Computed values

[r²SCAN+rVV10] corundum V2O3 (space group R-3c), -2.4% uniaxial strain along [0001]: total magnetic moment per atom = 0.8 μ_B/atom
[PET-OMat-S (machine-learned potential)] ZrTi3O8 (space group C222), biaxially strained by +3% in the (010) plane: E_strained − E_unstrained = 18.41 meV/atom, mean biaxial stress (tension positive) = 7.816 GPa
[MACE-MPA-0 (machine-learned potential)] FeGa2Te4 (space group P-42m): compression modulus = 34 GPa
[DFT-PBE] YV4Si2 (space group P42/mnm): total magnetic moment per atom = 0.0 μ_B/atom